First-principles data

* an O vacancy near the interface of monoclinic ZrO2(001) on amorphous SiO2, 0.6 Å into the amorphous SiO2 from interface 2, at a site bonded to 1 Si + 1 Zr: r2SCAN meta-GGA (remark: one site in one model; not converged with the cell's size; the same calculation in HSE06 missed its lab check) +2/0 transition energy with respect to the valence-band top of monoclinic ZrO2 3.00 eV